[HSE06] NiAs-type AlP (P63/mmc), -1.5% biaxial strain in the (11-20) plane: density of states within about 0.2 eV of the Fermi energy = 0.077 states/eV per atom, E_strained − E_unstrained = 5.237 meV atom⁻¹, average in-plane stress (tensile positive) = -3.594 GPa
[r2SCAN] CaLaPd2As2 (P-3m1), -0.75% biaxial strain in the (0001) plane: density of states within about 0.2 eV of the Fermi energy = 0.233 states/eV per atom, E_strained − E_unstrained = 1.982 meV atom⁻¹, average in-plane stress (tensile positive) = -1.920 GPa
[r2SCAN+rVV10] ReSnTe4 (#12): density of states within about 0.2 eV of the Fermi energy = 0.489 states/eV per atom, electron spin polarization in an energy window around EF = 11.71 %, max. atomic spin moment ms = 1.399 μ_B
[r2SCAN] Cr5V3 (#123), +2% biaxial strain in the (110) plane, other dimensions held: density of states within about 0.2 eV of the Fermi energy = 0.625 states/eV per atom, average in-plane stress (tensile positive) = 10.13 GPa
[LDA] Fe2Mn3NiPt2 (#25) (remark: doubtful): density of states within about 0.2 eV of the Fermi energy = 1.203 states/eV per atom
[PBEsol] CsBe4As2P (C2/m) (remark: doubtful: it relaxed to a cell whose proportions differ from the given one's by over 8%): density of states within about 0.2 eV of the Fermi energy = 0.074 states/eV per atom
[LDA] BMg2Pt4 (#65), -1% biaxial strain in the (001) plane: density of states within about 0.2 eV of the Fermi energy = 0.300 states/eV per atom
[r2SCAN] CaYCo2Ga (Imm2): density of states within about 0.2 eV of the Fermi energy = 0.758 states/eV per atom, GH = 35.22 GPa, Young's modulus E in the Hill approximation = 92.95 GPa, ν_VRH = 0.319, longitudinal wave speed cL in a polycrystal = 4.807 km s⁻¹, polycrystalline transverse sound velocity = 2.476 km s⁻¹
[r2SCAN] PbSi3 (#59), on the lattice of SnSi3: density of states within about 0.2 eV of the Fermi energy = 0.021 states/eV per atom
[HISS] AlCd4Hf5 (#123), +1.5% biaxial strain in the (001) plane: density of states within about 0.2 eV of the Fermi energy = 0.716 states/eV per atom, average in-plane stress (tensile positive) = 0.974 GPa
[r2SCAN+D3(BJ)] Al5MgSc4 (#123), +1.5% biaxial strain in the (001) plane: density of states within about 0.2 eV of the Fermi energy = 0.503 states/eV per atom, E_strained − E_unstrained = 1.585 meV atom⁻¹, average in-plane stress (tensile positive) = 0.955 GPa
[LDA] niobium digermanide (NbGe2) (#139): density of states within about 0.2 eV of the Fermi energy = 0.320 states/eV per atom, avg. Fermi velocity vF = 6.753 10⁵ m/s
[LDA (VWN)] F2OSb2Sr2Ti2 (#139): density of states within about 0.2 eV of the Fermi energy = 0.410 states/eV per atom
[WC] Zr5Te4 (I4/m), +3% uniaxial strain along [100]: density of states within about 0.2 eV of the Fermi energy = 0.656 states/eV per atom
[LDA] CaIn2Sb (P4/mmm), at 4.5 GPa: density of states within about 0.2 eV of the Fermi energy = 0.440 states/eV per atom
[optPBE-vdW] Lu2MoW (#99), -3% biaxial strain in the (100) plane, other dimensions held: density of states within about 0.2 eV of the Fermi energy = 0.812 states/eV per atom, avg. Fermi velocity vF = 3.498 10⁵ m/s
[PBEsol] iron monoboride (FeB) (#187), +1.5% uniaxial strain along [1-100]: density of states within about 0.2 eV of the Fermi energy = 0.448 states/eV per atom, avg. Fermi velocity vF = 3.599 10⁵ m/s, E_strained − E_unstrained = 2.160 meV atom⁻¹, longitudinal stress in uniaxial tension (+) or compression (−) = 5.768 GPa
[r2SCAN] La2LiNiSn4 (#38): density of states within about 0.2 eV of the Fermi energy = 0.341 states/eV per atom
[PBEsol] ZnSnBi2 (Pmmn), +1% uniaxial strain along [001]: density of states within about 0.2 eV of the Fermi energy = 0.471 states/eV per atom, E_strained − E_unstrained = 0.321 meV atom⁻¹, longitudinal stress in uniaxial tension (+) or compression (−) = 0.307 GPa
[TM] RuRhFe2P4 (Pm): density of states within about 0.2 eV of the Fermi energy = 0.345 states/eV per atom, electron spin polarization in an energy window around EF = -14.38 %, max. atomic spin moment ms = 0.382 μ_B
[PBEsol] La2Au6Al (P-3m1), +0.8% uniaxial strain along [0001]: density of states within about 0.2 eV of the Fermi energy = 0.453 states/eV per atom, E_strained − E_unstrained = 0.331 meV atom⁻¹, longitudinal stress in uniaxial tension (+) or compression (−) = 0.418 GPa
[r2SCAN] Ni3Sn (#221), on the lattice of Ni3Fe: density of states within about 0.2 eV of the Fermi energy = 0.542 states/eV per atom, avg. Fermi velocity vF = 1.872 10⁵ m/s, GH = 143.9 GPa, Young's modulus E in the Hill approximation = 381.1 GPa, single-crystal elastic constant C11 = 486.6 GPa, single-crystal elastic constant C12 = 299.0 GPa
[r2SCAN+D3(BJ)] InSe3 (#63): density of states within about 0.2 eV of the Fermi energy = 0.335 states/eV per atom
[r2SCAN+SOC] In5Sc3 (#65): density of states within about 0.2 eV of the Fermi energy = 0.511 states/eV per atom
[HSE06] GeHf2 (#140), +3% uniaxial strain along [110], other dimensions held: density of states within about 0.2 eV of the Fermi energy = 0.333 states/eV per atom, longitudinal stress in uniaxial tension (+) or compression (−) = 7.097 GPa
[r2SCAN] IPSrZr (#160) (remark: doubtful: the average over energy may be far from the value at the Fermi level itself, and can even change the other way): density of states within about 0.2 eV of the Fermi energy = 0.379 states/eV per atom
[v2-sregTM] Ge2RuV5 (#115), -1.6% uniaxial strain along [100]: density of states within about 0.2 eV of the Fermi energy = 0.544 states/eV per atom
[r2SCAN+SOC] CuPd2Sn4 (#166): density of states within about 0.2 eV of the Fermi energy = 0.350 states/eV per atom
[r2SCAN] CdSc2HfO6 (P-6m2): density of states within about 0.2 eV of the Fermi energy = 0.101 states/eV per atom
[r2SCAN] tantalum(IV) carbide (TaC) (#189): density of states within about 0.2 eV of the Fermi energy = 0.560 states/eV per atom
[r2SCAN] Ga2Li2Y (#139): density of states within about 0.2 eV of the Fermi energy = 0.403 states/eV per atom
[vdW-DF2] Cs2LiVI6 (P-3m1), +3% uniaxial strain along [0001]: density of states within about 0.2 eV of the Fermi energy = 0.727 states/eV per atom, electron spin polarization in an energy window around EF = 99.30 %, max. atomic spin moment ms = 2.190 μ_B, E_strained − E_unstrained = 2.843 meV atom⁻¹, longitudinal stress in uniaxial tension (+) or compression (−) = 0.692 GPa